First-principles data

Cu(111) (clean surface), full inhibitor layer of thiophene (bound by thiophene → C4H3S* + ½ H2), A = 1.48 nm², θ = 4.7 molecules nm⁻² by r2SCAN+rVV10 (remark: the full layer is unfavourable at 200 °C and 100 Pa) → diameter of the largest hole left once the weakest-bound molecule is removed 2.0 Å, A_vdW/A_surface, with A_vdW the area covered by the molecules' van der Waals spheres 0.95, largest gap diameter 0.8 Å, mean z_top of the molecules above the surface 5.0 Å
amorphous Si3N4 with surface densities of 4.3 NH2 and 4.3 NH per nm², full inhibitor layer of butyltrihydroxysilane (bound by Si(nBu)(OH)3 + NH2* → SiC4H11O3* + NH3), A = 1.16 nm², θ = 3.4 molecules nm⁻² by r2SCAN+rVV10 (remark: one patch of a glass that a learned potential made; the slab has a lower form) → diameter of the largest hole left once the weakest-bound molecule is removed 4.2 Å, A_vdW/A_surface, with A_vdW the area covered by the molecules' van der Waals spheres 0.95, largest gap diameter 1.1 Å, mean z_top of the molecules above the surface 6.3 Å